Simulation summary

When Ni5CuZn2N (P4/mmm, #123) is calculated with r2SCAN meta-GGA, the mass density is 8.67 g cm⁻³, the E_hull (compound itself excluded from the hull) is -1 meV atom⁻¹, the cohesive energy per atom is 4.04 eV/atom and the Fermi-level density of states is 0.41 per eV per atom.
When Nd2Mn2O7 (Fd-3m, #227) is calculated with r2SCAN meta-GGA, the mass density is 6.48 g cm⁻³ and the E_hull (compound itself excluded from the hull) is 8 meV atom⁻¹.